Q: What does r²SCAN give for ordered Hf0.5Ti2.5C2(100) (C2/m) (remark: on (100), next to Ti)?
A: The energy of H2O's fragments side by side in r2SCAN is -3.24 eV.

Task: estimate the r2SCAN+rVV10 result for Cu2GeTe2Se (Imm2).
Answer: elongation of the equilibrium shape 1.06, flatness of the equilibrium shape 1.018, share of the equilibrium shape on its main form of face 30 %, mean surface energy of the equilibrium shape 0.49 J/m², formation energy of a 5 nm particle -0.047 eV per atom and sphericity of the equilibrium shape 0.94

When Y2O3 (Ia-3) is measured, the band gap is 5.6 eV (approximate value) and the band gap is 5.6 eV (approximate).
Task: estimate the HSE result for hexagonal Y2O3 (P-3m1).
Answer: computed least direct gap 6.03 eV and computed band gap with spin-orbit coupling 5.74 eV

Task: estimate the r²SCAN result for a neutral oxygen monovacancy in Sn2TiO6 (P4_2/mnm).
Answer: change of the net moment by a vacancy 0.00 μB

Q: What does HSE give for ordered Hg0.2Zn0.8Se (R3m)?
A: The complexity factor of the holes in HSE06 is 1.8, the hole mass in HSE06, in the lightest direction is 0.37 mₑ, the least vertical distance from the holes' band to the next, near its edge, in HSE06 is 0.22 eV, the assured complexity factor of the holes in HSE06 is 1.8 and the assured density-of-states mass of the holes in HSE06 is 0.81 mₑ.

Q: What does r²SCAN give for Mg4TiN4 (Cmcm)?
A: The density is 3.05 g/cm³, the energy above competing phases is 123 meV/atom and the cohesive energy is 4.49 eV/atom.

Task: estimate the r2SCAN+rVV10 result for Ti3GeO8 (Cmmm).
Answer: energy of formation -2.98 eV per atom

Task: estimate the r²SCAN result for Co3MnB4 (P2_1/m).
Answer: energy of formation -0.30 eV per atom